First-principles data

Crystal; Case; Functional; Electronic density of states near the Fermi level (within about 0.2 eV) [states/eV per atom]
bismuth arsenide; (100) surface slab, roughly 11 angstroms thick; PBE+D3(BJ); 0.141